CrTi2Ge2 (P4/mbm), Zr substituting for Ti, 1 in 12
functional: DFT-PBEsol
substitution energy: -0.06 eV

monoclinic Pd₄Mg₈Ca (C2/m), Ag-on-Pd substitution, 1/8 substitution
functional: DFT (r2SCAN)
substitution energy: 1.08 eV

monoclinic Ti₃SnO₇ (P2₁/m), Bi-on-Sn substitution, 1/4 substitution
functional: PET-OMat-S (machine-learned potential)
substitution energy: 0.46 eV

cubic AlV₃ (Pm3̄n), Ti-on-Al substitution, 1/8 substitution
functional: DFT (r2SCAN)
remark: doubtful
substitution energy: 0.89 eV